r2SCAN on HSE06 geometries gives a substitutional Al impurity at the Hf site adjacent to a substitutional W impurity at the Hf site (Al<sub>Hf</sub>–W<sub>Hf</sub>) in monoclinic hafnium(IV) oxide (P2<sub>1</sub>/c, #14) (charge -2, spin 3/2, about C1 symmetry, nucleus: O with 3 Hf at 2.07 to 2.12 Å, 2.8 Å from the atom with the most spin) (remark: in a test radical the isotropic part was over 25% off the all-electron value) a ¹⁷O isotropic hyperfine coupling constant of -12.4 MHz and a uniaxial hyperfine constant b of the oxygen-17 nucleus (A∥ = a + 2b) of -1.67 MHz.